{"formula": "Al₂YLaO₆", "sg": "R32", "xc": "r2SCAN+D3(BJ)", "lowest zone-centre optic mode frequency (negative when imaginary) [cm-1]": -83.09, "orientationally averaged electronic relative permittivity ε_r,∞": 4.166, "static refractive index n(0) averaged over directions": 2.041, "Δn (n_e − n_o)": -0.032}
{"formula": "HfVO4", "sg": "P21/c", "xc": "LAK", "largest atomic spin magnetic moment [μB]": 1.024}
{"formula": "TaWTi", "sg": "P3m1", "xc": "PET-OMat-S (machine-learned potential)", "remark": "without LO-TO splitting", "ω_max(Γ) [cm-1]": 204}
{"formula": "ZrSiC2", "sg": "Cm", "xc": "HSE06@PBE", "calculated lowest direct band-gap energy E_dir [eV]": 0.937}
{"formula": "ordered Sn₀.₇₅Ge₀.₂₅S₀.₅Se₁.₅", "sg": "P-3m1", "case": "+1.6% (0001) biaxial strain, out-of-plane dimension fixed", "xc": "LDA", "strain energy per atom [meV per atom]": 5.593, "mean in-plane normal stress in the tension-positive convention [GPa]": 2.328}
{"formula": "ScInAlN3", "sg": "P3m1", "xc": "LDA", "direction-averaged hole mass m_h (harmonic mean) [m0]": 0.704}
{"formula": "Bi₅SbSe₃Te₃", "sg": "P3m1", "xc": "rVV10", "compression modulus [GPa]": 37}
{"formula": "GeSi2O6", "sg": "C2", "case": "+1.6% uniaxial strain along [100]", "xc": "GGA-PBEsol", "electron effective mass m* [m0]": 0.53}
{"formula": "Cs2PbCdBr6", "sg": "P4/mmm", "xc": "r²SCAN", "heat of formation [eV per atom]": -1.58}
{"formula": "rock-salt SnAs", "sg": "Fm-3m", "case": "+1.2% shear strain between [110] and [001]", "xc": "GGA-PBEsol", "remark": "doubtful: the k-mesh, or the interpolation on it, may be too coarse", "strain energy per atom [meV per atom]": 0.207, "shear stress τ [GPa]": 0.287}
{"formula": "Sc₂SeTe₂", "case": "nanosheet, uniaxial strain ε_yy = +1%, y in-plane and ⊥ shortest lattice vector", "xc": "GGA-PBE", "electron affinity χ [eV]": 4.63}
{"formula": "YInTeSe", "sg": "R3m", "xc": "GGA-PBEsol", "heat of formation [eV per atom]": -1.12}